First-principles data

Within r2SCAN on r2SCAN+rVV10 geometries, an F atom (in F3S, which has no bond to the surface; bonded to S; F-S 1.58 Å; one of 2 alike) of reacted SF6 (split into F3S (with no bond to the surface) and 3 × F (on Al)) on clean Al(111) (coverage 0.91 per nm²) (remark: other products may be lower) is found to have a Bader charge on F in the ground state of -0.67 e and an initial-state ΔBE(F 1s) range across like atoms (max − min) of 0.05 eV. An F atom (in F3S; bonded to S, and to Hf of the surface; F-S 1.82 Å, F-surface Hf 2.25 Å) of reacted SF4 (split into F3S (on Hf and O) and F (on Hf)) on pristine monoclinic HfO2(-111) (coverage 0.76 per nm²) was studied in r2SCAN on r2SCAN+rVV10 geometries (remark: other products may be lower), where its Bader charge on F in the ground state equals -0.63 e, its Bader charge on F in the core-hole state, including the charge of the hole equals 0.02 e and its core-hole-induced increase in the adsorbate's Bader electron count (overestimates CT) equals 0.27. An F atom (in C5HF6O2, which has no bond to the surface; bonded to C; one of 6 alike) of reacted hexafluoroacetylacetone (enol) (split into C5HF6O2 (with no bond to the surface) and H (on N)) on (3NH2 + NH3)/GaN(0001) with one adsorbate on each top-layer Ga (coverage 0.95 per nm²) was studied in r2SCAN on r2SCAN+rVV10 geometries (remark: the slab has an unscreened polarization field; other products may be lower), where its Bader charge on F in the ground state equals -0.67 e, its Bader charge on F in the core-hole state, including the charge of the hole equals 0.07 e, its core-hole-induced increase in the adsorbate's Bader electron count (overestimates CT) equals 0.07 and its initial-state ΔBE(F 1s) range across like atoms (max − min) equals 0.34 eV. (10-10) cleavage through a layer of substitutional F on N sites in TaN in P-6m2 (WC-type structure, 2.95 F per nm² or 1 per 4 primitive cells of the plane, neutral cell, cut between atomic planes 1.70 Å apart, with N outermost on one side and Ta on the other, with F on the relaxed surface after cleaving, on the side cut with N outermost) was studied in DFT-r2SCAN (remark: r2SCAN probably overstates the clean faces' magnetism), where its Bader charge on F equals -0.80 e, its d_min(F-Ta) equals 2.297 Å and its z(F) − z(topmost host atom) equals 0.14 Å. Within r2SCAN on r2SCAN+rVV10 geometries, an F atom (in F4H3N2W; bonded to W; accepting an H bond from O; one of 3 alike) of the adsorbed product of the step O-WF5* + N2H4 → O-WF4(NHNH2)* + HF (earlier: WF6 binds at O-H and loses F as HF) on α-cristobalite SiO2(101) surface with 4.9 single silanol groups per nm² (coverage 0.61 per nm²) (remark: the product may have lower forms) is found to have a Bader charge on F in the ground state of -0.67 e, a Bader charge on F in the core-hole state, including the charge of the hole of 0.02 e, a core-hole-induced increase in the adsorbate's Bader electron count (overestimates CT) of 0.15 and an initial-state ΔBE(F 1s) range across like atoms (max − min) of 0.23 eV. Within r2SCAN on r2SCAN+rVV10 geometries, an F atom (in C4F5; bonded to C; F-C 1.36 Å) of reacted octafluorocyclobutane (split into C4F5 (on N and Si) and 3 × F (on Si)) on clean (0001) surface of β-Si3N4 (coverage 0.67 per nm²) (remark: the surface is metastable, as it has a lower form; other products may be lower) is found to have a Bader charge on F in the ground state of -0.66 e, a Bader charge on F in the core-hole state, including the charge of the hole of 0.03 e and a core-hole-induced increase in the adsorbate's Bader electron count (overestimates CT) of 0.29. An F atom (bonded to C; F-C 1.32 Å; one of 2 alike) of intact adsorbed hexafluoroacetylacetone (enol) on bare MgO(100) (coverage 0.71 per nm²) was studied in r2SCAN on r2SCAN+rVV10 geometries (remark: at best metastable, as a reacted form is lower; a bond of the surface opens), where its Bader charge on F in the ground state equals -0.65 e, its Bader charge on F in the core-hole state, including the charge of the hole equals 0.08 e, its core-hole-induced increase in the adsorbate's Bader electron count (overestimates CT) equals 0.17 and its initial-state ΔBE(F 1s) range across like atoms (max − min) equals 0.18 eV. F on O's site next to Zr on La's site in hexagonal La2O3 in P-3m1 (charge 0, on the O site with 6 La at 2.73 Å, atom: F with 5 La at 2.62 to 2.91 Å, 6 O at 2.95 to 3.20 Å and 1 Zr at 3.34 Å, part of the defect) was studied in DFT-r2SCAN, where its ground-state Bader charge of F equals -0.86 e.